Calculated properties

Task: estimate the GGA-PBEsol result for La2YAl3O9 (No. 65) (remark: doubtful: it includes the strain energy of another functional's geometry).
Answer: ΔEf -3.3 eV atom⁻¹

Task: estimate the PW91 result for Cd4SSe2Te (No. 156) (ordered P3m1 structure with 30% unlike-atom pairs) (remark: doubtful: it includes the strain energy of another functional's geometry).
Answer: ΔEf -0.6 eV atom⁻¹